DFT results

## Rh5Sb5Ta4(110) surface [I-4], outermost layer a half layer of Sb, subsurface Rh, from the bulk band edges
r2SCAN results
electron affinity: 3.6 eV

## tetragonal BMn2 [I4/mcm], neutral V_B defect, B-rich
r2SCAN results
formation energy: 1.8 eV

## BaCoO2(01-12) surface [P3_121], outermost layer O, subsurface O and Co
r2SCAN+U results
moment within spheres of topmost atoms (Co): 2.29 μB

## orthorhombic CoO3Sm(010) surface, outermost layer a half layer of Co, subsurface O, from the bulk band edges
r2SCAN+U results
remark: 4f levels left out
electron affinity: 4.6 eV